Simulation summary

We ran LDA on r2SCAN+rVV10 geometries on a vacuum-separated Hf₀.₅Zr₀.₅O₂ (001) slab containing 6 cation planes and constructed from the tetragonal structure (space group P42/nmc) (3.6 × 3.6 × 5.2 Å cell setting, Hf/Zr ordered in alternate layers, 1 excess O bound as peroxide per 26 Å² of each surface) (remark: not checked against measurements; it may have no barrier to the lower form; only metastable) and found that its surface formation energy (mean of both faces, relative to the crystal and free O2 at 0 K) is 1.4 J/m2, its formation energy relative to monoclinic P21/c bulk and gas-phase O₂ at 0 K is 468.3 meV per cation and its unsigned vacuum potential jump ΔV_vac between opposite faces is 0.00 eV.